Q: What does optB88-vdW//rev-vdW-DF2 give for an AlBr3 adsorbate on γ-phase TiAl(110) with Al termination (remark: the same calculation in rev-vdW-DF2 missed its lab check on binding energies)?
A: The harmonic free energy of adsorption at 10 Pa and 200 °C is -0.80 eV, the harmonic free energy of adsorption at 10 Pa and 300 °C is -0.54 eV and the harmonic free energy of adsorption at 10 Pa and 400 °C is -0.29 eV.

Q: What does r2SCAN+rVV10 give for F2 adsorbed on Ru(0001)-(2×2)-O with 0.25 ML O in hcp hollows (coverage 0.99 per nm², reacted: split into 2 × F (on Ru), 1 F-F bond opened) (remark: not checked against measurements)?
A: The reactive chemisorption energy, gas-phase reference (negative = exothermic) is -6.41 eV.

Task: estimate the LC-ωPBE-D3(BJ)/SMD//B3LYP-D4 result for the wet chemical oxidation of the In-N bond in InN (cluster model InCl2(H2O)-NH2) by aqueous H2O2 (stepwise oxidative pathway, 1 M etchant, 3 added explicit waters) (remark: this method missed its lab check; includes the metal's uptake of water; the metal may hold too few waters).
Answer: ΔG(separated reactants → reactant complex) at 25 °C 6.5 kJ mol⁻¹, relative Gibbs energy ΔG of the intermediate (bond uncleaved, incoming non-water group bound to the metal, 25 °C, separated reactants as zero) -0.5 kJ mol⁻¹, Gibbs energy of the second transition state relative to the separated reactants (In-O forms, N-O forms, In-N breaks and O-O breaks, 25 °C) 163.8 kJ/mol and free energy of the product complex with respect to the isolated reactants at 25 °C -82.0 kJ mol⁻¹

Task: estimate the r2SCAN+rVV10 result for a T-phase (P42/nmc) Hf0.5Zr0.5O2 (001) film with 6 layers of metal ions and vacuum on both sides (indexed using lattice parameters 3.6, 3.6 and 5.2 Å, alternating planes of hafnium and zirconium, uptake of 1 HF per 26 Å² cell on each face) (remark: not checked against measurements).
Answer: total energy of the corresponding bulk phase relative to the bulk m-phase (P21/c) 94.5 meV per cation

Q: What does RPBE ΔSCF on r2SCAN+rVV10 geometries give for a surface Mo atom (bonded to 10 Mo, and to N of the adsorbate; 0.1 Å above the adsorbate-free surface's top heavy atom) beside intact adsorbed SiMe3(NMe2) on pristine molybdenum (110) substrate (adsorbate coverage of 0.89 per nm²) (remark: its lab check passed, but had no case like this; at best metastable, as a reacted form is lower)?
A: The binding energy of the Mo 3d5/2 photoemission line (zero at the Fermi level, calibrated using one measured line) is 227.78 eV and the Mo 3d5/2 BE shift from the substrate signal is -0.12 eV.

Task: estimate the r2SCAN+rVV10 result for a surface O atom (bonded to 3 Al; accepting an H bond from O; 2.9 Å below the adsorbate-free surface's top heavy atom) beside intact adsorbed WOCl4 on amorphous Al2O3 with 7.2 OH per nm² (coverage 0.90 per nm²) (remark: one small patch, and a learned potential made the glass; the surface is metastable, as it has a lower form; a bond of the surface opens).
Answer: shortest O-Al bond distance 1.78 Å, O-Al bond length (max) 1.93 Å and hydrogen-bond distance to the H of the donor O–H group 1.65 Å

Q: What does DFT (r2SCAN) give for interstitial O in amorphous In-Zn-O with an In/Zn atomic ratio of 5/1 (charge -1, with O bonded to Zn at 2.03 Å, In at 2.31 Å, In at 2.32 Å, In at 2.41 Å) (remark: a learned potential made the glass)?
A: The Bader charge of that O is -1.14 e.

Q: What does HSE06 on r2SCAN geometries give for an In atom (bonded to 5 O; 3.22 Å from the defect) at an O vacancy holding one H (charge +1; as H on metal; the missing O was bonded to 4 In; nearest metals In at 2.2 Å, In at 2.2 Å, In at 2.3 Å, In at 2.3 Å and In at 3.4 Å) in a-InGaZnO (In:Ga:Zn = 10:1:1) (remark: such values missed their lab check, which had only other elements; a learned potential made the glass)?
A: The indium-115 quadrupolar coupling C_Q is 203 MHz.

Task: estimate the DFT (r2SCAN) result for an In atom (bonded to 5 O at 2.08 to 2.17 Å) (the lower in coupling of 2 such) in a-InGaZnO (In:Ga:Zn = 4:1:1) (pristine structure from quench run 2) (remark: such values missed their lab check, which had only other elements; a learned potential made the glass; the sign means little, as η is near 1).
Answer: indium-115 quadrupolar coupling C_Q 100 MHz and quadrupolar asymmetry 0.98

Q: What does HSE06 ΔSCF on r2SCAN+rVV10 geometries give for a B atom (bonded to 4 H and B; one of 2 alike) of intact adsorbed B2H6 on clean (-111)-oriented monoclinic HfO2 surface (adsorbate coverage of 0.76 per nm²) (remark: not checked against measurements; at best metastable, as a reacted form is lower)?
A: The B 1s core-level shift with respect to B bound to 4 H and another B in gaseous B2H6 is -0.71 eV.

Q: What does r2SCAN ΔSCF on HSE06 geometries give for an O atom (bonded to 3 Al at 1.77 to 1.93 Å; 3.1 Å from the defect's centre; 3.2 Å into the amorphous Al2O3 from the interface) at an O vacancy with added F (charge +1; 0.9 Å into the amorphous Al2O3 from the interface) in a stack of amorphous Al2O3 film on a β-Ga2O3(-201) substrate (remark: atoms' shifts narrowly missed their lab check; one small model of the interface; the glass has partly ordered; includes this model's interface dipole)?
A: The core-level O 1s binding-energy shift (relative to the mean line inside the β-Ga2O3 without the defect) is 0.58 eV.

Q: What does r2SCAN+rVV10 give for antipolar orthorhombic (Pbca) Hf0.5Zr0.5O2 with Al on 6.25% of the cation sites and compensating vacancies on 1.56% of the O sites (clamped to the polar phase's (111) plane at 0% biaxial strain, in its own lowest orientation, one quasi-random Hf15Zr15Al2O63 cell)?
A: The average Bader charge of Al is 2.59 e, the average Bader charge of Hf is 2.73 e, the average Bader charge of Zr is 2.68 e and the average Bader charge of O is -1.37 e.